formula; space group; theory; average partial charge on barium by Bader partitioning [e]; average partial charge on dysprosium by Bader partitioning [e]; average partial charge on copper by Bader partitioning [e]; average partial charge on tellurium by Bader partitioning [e]
BaCuDyTe3; Cmcm; r2SCAN+rVV10; 1.41; 1.77; 0.16; -1.11